r2SCAN run on oxygen vacancy after H addition in the near-interface region of Al2O3 (amorphous) on In2O3(001) (bixbyite), 5.2 Å into the amorphous Al2O3 from interface 1 (remark: one site in one model; a metastable level in HSE06; the passivant doesn't stay bonded at the defect; includes a wider rearrangement of the stack; the same calculation in HSE06 missed its lab check) finished: +2/+1 transition level above the VBM of bixbyite In2O3 = 0.58 eV